Calculated properties

crystal  space group  case  theory  remark  result
hydroxyl-covered β-Ga$_{2}$O$_{3}$(010) slab with 5.8 terminal and 5.8 bridging OH per nm² of surface  -  Ga atom (in C2H6GaO; bonded to O and C, and to 2 O of the surface) of the adsorbed product of the step O-GaMe2* + N2O → O-GaMe(OMe)* + N2 (earlier: GaMe3 binds at O-H and loses Me as CH4), coverage 0.73 per nm²  HSE06 ΔSCF on r2SCAN+rVV10 geometries  its lab check passed, but had no case like this; the product may have lower forms  Ga 2p3/2 CLS relative to the substrate component 0.50 eV
Cu  Fm-3m  ordered alloy with In on 1 of 16 Cu sites, neutral Cu15In cell of symmetry Im-3m, in tension along [110], other stresses relaxed  RPBE  -  true axial stress σ$_{t}$ under 1% tensile strain 1.03 GPa; true axial stress σ$_{t}$ under 2.5% tensile strain 2.13 GPa; true axial stress σ$_{t}$ under 5% tensile strain 3.30 GPa; true axial stress σ$_{t}$ under 6.2% tensile strain 3.51 GPa; true axial stress σ$_{t}$ under 7.5% tensile strain 3.43 GPa; true axial stress σ$_{t}$ under 10% tensile strain 2.83 GPa
chlorinated monoclinic HfO2(-111), with 9.2 Cl per nm²  -  ligand transfer Cl* + Zn(CH3)2 → CH3* + ZnCl(CH3), which hands CH3 to a top Hf atom (originally bonded to 4 O and 3 Cl), 1.31 nm² cell  HSE06-D3(BJ)//r2SCAN+rVV10  not checked against measurements; includes the strain of a crowded layer  initial-state adsorption energy E$_{ads}$ (negative values indicate binding) -0.48 eV; energy of reaction from isolated reactants to desorbed products, with the surface in its most stable structure found 0.47 eV
Co  Fm$\bar{3}$m  pair of substitutional titanium atoms on the Co sublattice, 108-site supercell, 4.29 Å apart, on lattice sites 4.30 Å apart, sharing 2 host neighbours, parallel moments  DFT (r2SCAN)  this method missed its lab check on indium's pairs in Cu and Ag; r2SCAN overstates cobalt's moment  E$_{b}$ (positive if bound) -0.022 eV
TiSi(210) slab with one C atom substituted at the Ti site 3.1 Å below its Si/Ti-terminated surface  -  axes b < c < a, C relaxes off the site  rev-vdW-DF2  this method missed its lab check on pure metals  C-on-Ti formation energy E$_{form}$ (chemical potentials: gas-phase CH$_{4}$ − 2 H$_{2}$ for C, elemental solid for Ti) 5.17 eV; impurity segregation energy, E(this site) − E(same site type 5.1 Å deep) -0.30 eV
bare (111)-oriented rhodium surface  -  Cl atom (in Cl2OW; bonded to W, and to Rh of the surface) of reacted WOCl4 (split into Cl2OW (on Rh) and 2 × Cl (on Rh)), coverage 1.01 per nm²  PBEsol ΔSCF on r2SCAN+rVV10 geometries  its lab check passed, but had no case like this; other products may be lower  Cl 2p3/2 core-level binding energy relative to E$_{F}$ (calibrated against one experimental peak) 198.86 eV
CH3CH(CH3)OH adsorbed on Ru(0001) precovered with 1.3 dmpd per nm²  -  1.59 nm² cell, dmpd: 2,4-dimethylpentadienyl  rev-vdW-DF2  -  shortest O–Ru bond length between adsorbate and surface 2.34 Å; max. C-C bond length (adsorbate) 1.52 Å; intra-adsorbate C–O bond length 1.46 Å
Ru substituting for Si at the (103)[010] symmetric tilt grain boundary in C11b WSi2  -  one solute atom per 1.00 nm²  DFT (PBEsol)  not checked against measurements  effect of solute on work of separation, per solute atom, Rice-Wang (positive = cohesion-enhancing, negative = embrittling), ground-state solute site on either fracture surface -0.32 eV
wurtzite ZnO containing 8.33 at.% cadmium relative to total cations  -  (0001) film at +1% biaxial strain, one quasi-random Zn44Cd4O48 cell, single domain  r2SCAN+rVV10  not checked against measurements  e$_{33}$ 1.52 C m⁻²; e$_{31}$ -0.60 C m⁻²; e$_{15}$ -0.49 C m⁻²; effective piezoelectric stress coefficient e$_{31}$,f of a clamped film -1.51 C m⁻²
the gas-phase dissociative ionization e⁻ + MgCp(SiMe3) → Mg(SiMe3)⁺ + Cp + 2 e⁻  -  -  ωB97M-V//ωB97X-D3(BJ)  not checked against measurements  thermochemical reaction threshold ΔE(0 K) 9.30 eV
alpha-Al$_{2}$O$_{3}$  -  gallium–zinc complex (Ga$_{Al}$–Zn$_{Al}$), charge 0, spin 1/2, about C1 symmetry, nucleus: O with 3 Al at 1.84 to 1.92 Å and 1 Zn at 2.16 Å, 2.66 Å from the atom with the most spin  PBEsol on HSE06 geometries  HSE06, which gave the structure, may spread the hole too far  Fermi contact hyperfine coupling a$_{iso}$ of ¹⁷O -3.30 MHz; ¹⁷O anisotropic hfi parameter (A∥ − a)/2 -7.15 MHz; C$_{Q}$(¹⁷O) 2.41 MHz; Voronoi spin population of the atom 0.045 electrons
aqueous conversion of [Ca(C3H2O4)(OH)(H2O)5]⁻ (capped octahedral, singlet, ligand bound by 1 carboxyl O) to [Ca(C3H2O4)(OH)(H2O)4]⁻ (octahedral, singlet, ligand bound by 1 carboxyl O)  -  balanced by liquid water; ligand, in any protonation state: malonate  ωB97M-V/SMD//B3LYP-D4 with 12 explicit outer waters and a learned potential's vibrations  not checked against measurements; unsure by about 10 kJ/mol  standard free energy change ΔG° at 25 °C 2.0 kJ mol⁻¹
bare Ir(111)  -  surface Ir atom (bonded to 9 Ir, and to Ni of the adsorbate; level with the adsorbate-free surface's top heavy atom) beside the adsorbed product of the step Ni(CO)4 → Ni(CO)3* + CO*, coverage 0.98 per nm²  PBEsol ΔSCF on r2SCAN+rVV10 geometries  its lab check passed, but had no case like this; the product may have lower forms  Ir 4f7/2 core-level binding energy relative to E$_{F}$ (calibrated against one experimental peak) 60.39 eV; Ir 4f7/2 CLS relative to the substrate component -0.42 eV
amorphous phase of TiO$_{2}$  -  reaction Ti-O + HBr → Ti-Br + H-O of one molecule with one Ti-O bond, at one 1.77 Å bond picked as typical, with the attacked Ti bonded to 6 O, and the leaving O to 2 Ti at an angle of 155° to the bond  PBE0-D3(BJ) on r2SCAN+rVV10 geometries  a learned potential made the glass; the molecule splits at another bond first; the attacked bond doesn't fully break  calculated Γ-point electronic gap of the cell in the reaction's final state 3.89 eV
NbAl3  I4/mmm  dissolved Sb, rich limits set by the pure elements or spontaneous vacancies, ignoring other compounds  RPBE on r2SCAN geometries  the same calculation in r2SCAN missed its lab check  activation energy for Al-vacancy-mediated diffusion at equilibrium under Nb-rich conditions, referenced to the most stable site 1.82 eV; Al-rich equilibrium activation enthalpy of diffusion via V_Al, with its most stable site as the zero of energy 2.38 eV
reaction Ti(C6H6)* → Ti* + C6H6* on Si/Ti-terminated C54-TiSi2(131) (axes a < b < c)  -  -  r2SCAN+rVV10//rev-vdW-DF2  the same calculation in rev-vdW-DF2 missed its lab check; a much lower path may exist; only an estimate, as no saddle converged  E$_{a}$ from the adsorbed reactant 1.72 eV